Calculated properties

Calculations on the (010) surface of Ba4PI5 (C2/m) (9.7 Å film) with HSE12s yield a calculated direct band gap of 2.349 eV.